Experimentally, ZnTe (cubic, F-43m) at ambient pressure has a = 6.103 Å. Experimentally, ZnTe (sphalerite type, F-43m) at ambient pressure has a density of 5.641 g/cm³ (298 K, X-ray diffraction). cubic zinc telluride (space group No. 216) (1.5 GPa) was studied in DFT-PBEsol, where its a-axis lattice constant equals 6.013 Å, its mass density equals 5.895 g/cm³, its average nearest-neighbor distance ⟨d_NN⟩ equals 2.604 Å, its shortest Te–X distance (X in the first shell) equals 2.604 Å, its distance from tellurium to the furthest atom in its first coordination sphere equals 2.604 Å and its volume change equals -2.703 %.
In the lab, PtS (P42/mmc) at ambient pressure shows a density of 10.04 g/cm³ (298 K). In the lab, PtS (cooperite, P42/mmc) at ambient pressure shows a = 3.47, c = 6.1 Å. tetragonal platinum monosulfide (space group No. 131) (7.5 GPa) was studied in DFT-PBEsol, where its a-axis lattice constant equals 3.383 Å, its length of lattice vector c equals 6.078 Å, its mass density equals 10.84 g/cm³, its average nearest-neighbor distance ⟨d_NN⟩ equals 2.274 Å, its shortest S–X distance (X in the first shell) equals 2.274 Å and its distance from sulfur to the furthest atom in its first coordination sphere equals 2.274 Å.